At the r2SCAN level, Ti₂RhPd₅ in No. 55 shows an absorptive part of the interband relative permittivity at 3 eV of 28 and an absorptive part of the interband relative permittivity at 5 eV of 6.5.